DFT results

amorphous InGaZnO4 (cooled at 270 K/ps), In atom (bonded to 5 O; 2.84 Å from the defect) at interstitial H (charge -1; as a hydroxyl; nearest metals Zn at 2.4 Å, Zn at 2.5 Å, In at 2.7 Å, In at 2.8 Å and Ga at 3.2 Å); HSE06 on r2SCAN geometries (remark: such values missed their lab check, which had only other elements; a learned potential made the glass; metals trap two of the electrons, and in HSE06 such forms are almost never as stable as charge +1); C_Q(¹¹⁵In): -166 MHz